compound & space group & case & theory & remark & ΔE$_{sub}$ [eV] \\
\hline
YB$_{6}$ & Pm$\bar{3}$m, no. 221 & La dopant on an Y site (La$_\text{Y}$), substituted fraction x = 1/8 & DFT (PBE) & - & -1.1 \\
Sn$_{2}$Si$_{4}$C$_{5}$Ge & Pm, no. 6 & Al dopant on a Sn site (Al$_\text{Sn}$) (4-fold site), substituted fraction x = 1/4 & DFT-LDA & doubtful: it includes the strain energy of another functional's geometry & -1.4 \\
Pb6SSe3Te2 & P3m1 & Li substituting for Pb (site 6 of 6), 1 in 18 & AM05 & doubtful: it includes the strain energy of another functional's geometry & -0.4 \\
CaN2 & I4/mmm & P substituting for N, 1 in 16 & DFT (PBE) & - & 0.8 \\
Ta$_{2}$NbWC$_{4}$ & P3m1, no. 156 & Bi dopant on a Ta site (Bi$_\text{Ta}$) (site 2 of 2), substituted fraction x = 1/8 & DFT (PBEsol) & - & 7.8 \\
In$_{2}$GaP$_{2}$As & P3m1, no. 156 & Se dopant on an As site (Se$_\text{As}$), substituted fraction x = 1/4 & PW91 & doubtful: it includes the strain energy of another functional's geometry & 0.1 \\
Te2Se & C2 & Bi substituting for Se, 1 in 8 & DFT (PBE) & doubtful: it includes the strain energy of another functional's geometry & 0.2 \\
rutile NiF$_{2}$ & - & Au dopant on a Ni site (Au$_\text{Ni}$), substituted fraction x = 1/8 & DFT (PBEsol) & not the ground state & 3.5 \\